First-principles data

At the r2SCAN with HSE06 band edges level, potassium on the barium site in In2BaO4 [P2_1/m, #11] (remark: further charges may be stable) shows a zero-phonon line for electron capture in charge state 0 of 2.92 eV, a reorganization energy for electron capture by the q = 0 defect of 0.93 eV, a mean phonon energy E_ph for capture of an electron by the 0 charge state of 41 meV, a lower bound on the HR factor for electron capture at charge 0 of 22.4, a classical NMP barrier (e⁻ capture, initial charge state 0) of 1.07 eV and an emission maximum assuming radiative electron capture by a center of charge 0 of 2.00 eV.
According to r2SCAN with HSE06 band edges, tantalum on the yttrium site in double perovskite TaYBa2O6 [Fm-3m, #225] (remark: The perfect crystal gains by a distortion that a defect or a carrier set off in another calculation, so it is probably unstable at 0 K, and these numbers are for the undistorted form) has a zero-phonon line (ZPL) for hole capture at q = +1 of 4.60 eV, a relaxation energy for hole capture in charge state +1 of 1.15 eV, an average vibrational quantum for hole capture by a center of charge +1 of 73 meV, a lower bound on the HR factor for hole capture at charge +1 of 15.7, a crossing-point barrier for nonradiative multiphonon hole capture by the center in charge state +1 of 2.58 eV and a PL peak position for radiative hole capture by the +1 charge state of 3.45 eV.
At the r2SCAN with HSE06 band edges level, S on Ge's site in zinc-blende GeSi [F-43m] (remark: further charges may be stable) shows a zero-phonon line (ZPL) for hole capture at q = 0 of 0.73 eV, a relaxation energy for hole capture in charge state 0 of 0.08 eV, a PL peak position for radiative hole capture by the 0 charge state of 0.65 eV and an emission linewidth at 300 K for hole capture by the 0 charge state of 0.15 eV.
At the r2SCAN with HSE06 band edges level, carbon on the oxygen site in W2O11P2 [Pnma, #62] (direct coordinates 0.33 0.25 0.52, Wyckoff symbol 4c) shows a zero-phonon line (ZPL) for hole capture at q = +1 of 2.53 eV, a relaxation energy for hole capture in charge state +1 of 1.32 eV, an average vibrational quantum for hole capture by a center of charge +1 of 93 meV, a lower bound on the HR factor for hole capture at charge +1 of 14.2, a crossing-point barrier for nonradiative multiphonon hole capture by the center in charge state +1 of 0.28 eV and a PL peak position for radiative hole capture by the +1 charge state of 1.21 eV.